Computed values

When Cs2Cu3AcF12 in R-3m is calculated with r2SCAN, the quadrupole coupling size (Cu) is 75.5 MHz, the highest NQR line (Cu) is 37.8 MHz, the field gradient Vzz (Ac) is 31.3 ×10²¹ V/m² and the field gradient's asymmetry (Ac) is 0.00.